Computed values

According to RPBE//rev-vdW-DF2, the step CH₃CH₂OH* + F* → CH₃CH₂O* + HF* on Mo(110) with a preadsorbed F coverage of 10.7 nm⁻² (1.12 nm² cell) (remark: the layer has a lower arrangement that the search missed) has a transition-state energy relative to that on the clean surface, both referenced to the gas phase of 0.40 eV. According to r2SCAN+rVV10//rev-vdW-DF2, the elementary step NH₃(ad) → NH₂(ad) + H(ad) on acac-modified Rh(111) (ligand density 1.3 nm⁻²) (1.57 nm² cell, acac: acetylacetonate) (remark: the same calculation in rev-vdW-DF2 missed its lab check on clean surfaces' barriers; the slab's lower magnetic state isn't used; the clean surface's cell may differ in width) has a transition-state energy relative to that on the clean surface, both referenced to the gas phase of -0.07 eV. At the r2SCAN+rVV10//rev-vdW-DF2 level, the reaction Ru(CH2CHCHCH2)(PhEt)* → Ru(CH2CHCHCH2)* + PhEt* on Ru(0001) precovered with 3.8 NH per nm² (1.59 nm² cell, PhEt: ethylbenzene) (remark: the same calculation in rev-vdW-DF2 missed its lab check on clean surfaces' barriers; the clean surface was searched harder than the layer; the top lies below the separated reactants or products) shows a transition-state energy relative to that on the clean surface, both referenced to the gas phase of 1.30 eV.